Simulation summary

We ran optB88-vdW on HfZrRuRh intermetallic in No. 216 (remark: doubtful) and found that its avg. Fermi velocity v_F is 3.888 10⁵ m/s. When Y₂IrIn intermetallic in No. 123 is calculated with HSE06, the avg. Fermi velocity v_F is 4.287 10⁵ m/s.